Simulation summary

When a vacuum-separated ZrO₂ (110) slab containing 6 cation planes and constructed from the tetragonal structure (space group P42/nmc) (indexed on a 3.6 × 3.6 × 5.2 Å cell, with 1 H2O taken up on each face per 26 Å² cell) is calculated with PBEsol on r2SCAN+rVV10 geometries (remark: not checked against measurements), the energy of the crystal that it was cut from relative to the bulk monoclinic (P21/c) phase is 78.7 meV per cation.

We ran LAK on Cl replacing O in the W(110) / a-HfO₂ / W(110) stack with 6.2 O atoms per nm² in excess (1.6 Å from the electrode's outer plane at interface 1, at a site bonded to 1 Hf + 2 W, 8.8×10¹³ per cm²) (remark: one site in one model; includes a wider rearrangement of the stack; only its sign was checked against measurements) and found that its shift of the electron barrier (positive if the effective work function rises) is -0.12 eV.

When a surface O atom (bonded to Ir, and to B of the adsorbate; 0.8 Å above the adsorbate-free surface's top heavy atom) beside reacted B2H6 (split into B2H4 (on Ir and O) and 2 × H (on Ir)) on 0.25 ML O(fcc)/Ir(111)-(2×2) (coverage 0.98 per nm²) is calculated with r2SCAN ΔSCF on r2SCAN+rVV10 geometries (remark: its lab check passed, but had no case like this; other products may be lower), the core-level O 1s binding energy (from the Fermi level, calibrated to one measured line) is 529.29 eV.

We ran r2SCAN+rVV10 on a Zr atom (in Cl3H2HfO3Zr; bonded to 3 O, and to 2 O of the surface) of the adsorbed product of the step Zr-O-H* + HfCl4 → Zr-O-HfCl3* + HCl (earlier: ZrCl4 binds at O-H and loses Cl as HCl, then H2O replaces the grafted group's Cl with OH, releasing HCl (three times)) on α-cristobalite SiO2(101) with 4.9 single silanols per nm² (coverage 0.61 per nm²) (remark: the product may have lower forms) and found that its shortest bond length Zr-O is 1.97 Å, its longest bond length Zr-O is 2.11 Å, its shortest bond length Zr-O (to the surface) is 1.94 Å, its longest bond length Zr-O (to the surface) is 2.30 Å and its height above the adsorbate-free surface's top heavy atom is 1.1 Å.

When fluorine substituting for oxygen in amorphous indium zinc oxide with In:Zn = 1:1 (at an O site originally bonded to Zn at 1.95 Å, In at 2.07 Å, Zn at 2.08 Å, In at 2.14 Å) is calculated with HISS (remark: a learned potential made the glass; not checked against measurements; one site in one model), the reaction energy of filling the O vacancy (negative if favourable) (from ½F2, charge 0 when empty and +1 when filled, Fermi level at the conduction band minimum) is -4.52 eV and the reaction energy of filling the O vacancy (negative if favourable) (from ½F2, charge +2 when empty and +1 when filled, Fermi level at the conduction band minimum) is -5.39 eV.

We ran optB88-vdW//r2SCAN+rVV10 on the reaction N-H* + Hf(MeCp)2Me(OMe) → N-Hf(MeCp)2Me* + MeOH (Hf(MeCp)2Me(OMe) = methoxo(methyl)bis(methylcyclopentadienyl)hafnium) on a-Si₃N₄ slab terminated by NH₂ (4.3 nm⁻²) and NH (4.3 nm⁻²) (1.16 nm² cell) (remark: r2SCAN+rVV10 missed its lab check on barriers; its edge-sharing tetrahedra may be unusually reactive; one patch of a glass that a learned potential made; the slab has a lower form) and found that its activation barrier (from the adsorbed state) is 1.00 eV and its transition-state energy (relative to the separated reactants) is -0.23 eV.

We ran detailed balance with unit sticking on optB88-vdW//rev-vdW-DF2 on SiO on the (101̄1) surface of ruthenium (remark: the same calculation in rev-vdW-DF2 missed its lab check on binding energies) and found that its log10 of the desorption rate constant in s⁻¹ (200 °C) is -18.2, its log10 of the desorption rate constant in s⁻¹ (300 °C) is -12.2 and its log10 of the desorption rate constant in s⁻¹ (400 °C) is -7.9.

When B on As's site in zinc-blende AlAs in F-43m is calculated with r2SCAN meta-GGA (remark: the spin is unsure), the unpaired electrons (charge 0) is 2, the unpaired electrons (charge -1) is 1, the unpaired electrons (charge -2) is 0.0 and the local moment on the B atom (charge 0, in its PAW sphere) is 0.32 μB.

We ran rev-vdW-DF2 on an interstitial S atom beneath the Rh(111) surface (1.8 S atoms/nm², most stable site up to 2.15 Å deep) (remark: a host atom moved far off its site) and found that its vibrational frequency of S in the fixed host (lowest of three modes) is 281 cm⁻¹, its vibrational frequency of S in the fixed host (middle of three modes) is 286 cm⁻¹ and its vibrational frequency of S in the fixed host (highest of three modes) is 450 cm⁻¹.

We ran DFT (PBEsol) on P42/nmc-phase ZrO₂ whose cation sites are 6.25% Mg and whose O sites are 3.12% vacant, the vacancies compensating the dopant (stress-free, one quasi-random Zr30Mg2O62 cell) (remark: not checked against measurements) and found that its mean optical permittivity is 5.40.

We ran transition-state theory on r2SCAN+rVV10 on the reaction [C4H10N]* + MoO2Cl2 → Cl* + [C4H10N]MoO2Cl* at a full inhibitor layer of butylamine (bound by BuNH2 → C4H10N* + ½ H2; 5.9 per nm²) on bare Mo(110) (1.54 nm² cell, gas at 10 Pa) (remark: not checked against measurements; from a constrained structure, not a true saddle; other bonds change too; the adsorbed precursor is ionized, so this holds only at about one per cell; the top may be a constrained point on the way into the layer; with estimated vibrations) and found that its log10 of the net rate per site in s⁻¹, ignoring competing reactions (250 °C) is -15.4, its log10 of the net rate per site in s⁻¹, ignoring competing reactions (400 °C) is -12.1 and its log10 of the net rate per site in s⁻¹, ignoring competing reactions (550 °C) is -9.9.

We ran PBE0-D3(BJ)//ωB97X-D3(BJ) on the vapor-phase elimination of atomic Cl from AlClBr to give AlBr (remark: not checked against measurements) and found that its bond dissociation energy at 0 K is 3.13 eV.

We ran PBE0-D3(BJ) on the gas-phase reaction RhCp(C2H4)2 + NH3 → Rh(NH2)(C2H4)2 + CpH (remark: not checked against measurements; the saddle lies below the separated products; the barrier from the reactants' complex may be much higher) and found that its activation enthalpy at 298 K (one step, from separated reactants) is 155.7 kJ/mol and its activation entropy at 298 K and 1 bar (one step, from separated reactants) is -162 J/(mol K).

We ran HISS on near-interface oxygen vacancy in a-Al₂O₃/a-InGaZn₄O₇ (3.7 Å into the amorphous InGaZn4O7 from interface 1, at a site bonded to 1 In + 3 Zn) (remark: one site in one model; a metastable level in HSE06; the glass itself may hold the carrier; not converged with the cell's size; a lower structure may be missing; the same calculation in HSE06 missed its lab check) and found that its transition level above valence band of amorphous InGaZn4O7 (+2/+1) is 3.19 eV.

We ran r2SCAN+rVV10 on Mg and Si co-doped wurtzite GaN (25% and 25% of cation sites, respectively) (stress-free, one quasi-random Ga24Mg12Si12N48 cell, lowest unconstrained path found for polarization reversal in 48 formula units) and found that its volume per cation site (at the transition state) is 22.45 Å³, its c/a ratio (at the transition state) is 1.631 and its calculated band gap (at the transition state) is 2.0 eV.

We ran CCSD(T)//ωB97X-D3(BJ) on Cl⁺ fragment ion production via e⁻ + RuCl₂ → RuCl + Cl⁺ + 2e⁻ in the gas phase (remark: not checked against measurements) and found that its thermochemical threshold energy at 0 K is 16.95 eV.

We ran HSE06-D3//r2SCAN+rVV10 on AlCl3 adsorbed on fluorinated anatase TiO2(001), with 4.7 terminal F per nm² (coverage 0.78 per nm², intact) (remark: not checked against measurements; the real surface's reconstruction is left out) and found that its adsorption energy (against half a free Al2Cl6 molecule) is -0.90 eV.

We ran DFT (PBEsol) on Ce-doped t-HfO₂ (P42/nmc, 12.5% Ce on cation sites) (stress-free, one quasi-random Hf28Ce4O64 cell) (remark: the same calculation in r2SCAN+rVV10 missed its lab check; the tetragonal cell is distorted, and is tetragonal only on average) and found that its mean static permittivity (at fixed strain) is 28.5, its lowest principal static permittivity (at fixed strain) is 25.2, its middle principal static permittivity (at fixed strain) is 29.6 and its highest principal static permittivity (at fixed strain) is 30.6.

When a vacuum-separated Hf₀.₅Zr₀.₅O₂ (011) slab containing 8 cation planes and constructed from the non-centrosymmetric orthorhombic structure (space group Pca2_1) (polar axis c, Hf and Zr in alternate planes, with 4 H2O taken up on each face per 37 Å² cell) is calculated with PBEsol on r2SCAN+rVV10 geometries (remark: not checked against measurements; includes the effect of the field from its faces' net charge), the excess energy per surface area (mean of both faces, relative to the crystal and free H2O at 0 K) is -0.428 J/m² and the energy relative to the bulk monoclinic (P21/c) phase and free H2O at 0 K is -69.9 meV per cation.

When the gas-phase dissociation InHMeCl → InHCl + CH3 is calculated with r2SCAN-D4//ωB97X-D3(BJ) (remark: not checked against measurements), the bond dissociation energy at 0 K is 2.41 eV.

We ran PBE0-D3(BJ) on the gas-phase reaction Pb(OiPr)4 → Pb(OH)(OiPr)3 + propene (remark: not checked against measurements) and found that its reaction enthalpy at 298 K is 77.4 kJ/mol and its reaction entropy at 298 K and 1 bar is 209 J/(mol K).

When the gas-phase dissociative ionization e⁻ + Si(NMe2)(OEt) → Si(OEt) + NMe2⁺ + 2 e⁻ is calculated with r2SCAN-D4//ωB97X-D3(BJ) (remark: not checked against measurements; a ground state's spin is unsure; the ion is taken intact, though it has a lower isomer), the thermochemical threshold energy at 0 K is 12.33 eV.

We ran HISS on Ti on In's site near the interface of amorphous HfO2 on amorphous In2O3 (3.0 Å into the amorphous In2O3 from interface 1) (remark: one site in one model; shallow levels aren't counted) and found that its stable charge with the Fermi level at the VBM of amorphous In2O3 is 3 e and its stable charge with the Fermi level at the CBM of amorphous In2O3 is 1 e.

We ran PBEsol on HSE06 geometries on F on O's site next to interstitial F in monoclinic HfO2 in P21/c (charge -1, spin 1/2, on the O site with 3 Hf at a mean 2.08 Å, about C1 symmetry, nucleus: Hf with 6 O at 2.12 to 2.23 Å and 2 F at 2.30 to 2.65 Å, with the most spin) (remark: hardly checked against measurements for such a metal; the orbital term is left out, and may be large; the isotropic part lacks core polarization) and found that its isotropic ¹⁷⁷Hf hyperfine coupling a is 0.41 MHz and its axial ¹⁷⁷Hf hyperfine coupling b (A∥ = a + 2b) is 6.43 MHz.